Simulation summary

[r2SCAN meta-GGA] Tl2F3 [C2/m, #12]: DOS effective mass m_d* of the conduction band = 0.88 m₀, effective conduction band density of states (300 K) = 2.1e+19 cm^-3, energy offset of the second conduction band from the first = 3.26 eV, m_h* = 3.3 m₀, hole density-of-states effective mass = 5.5 m₀, N_v at room temperature = 3.2e+20 cm^-3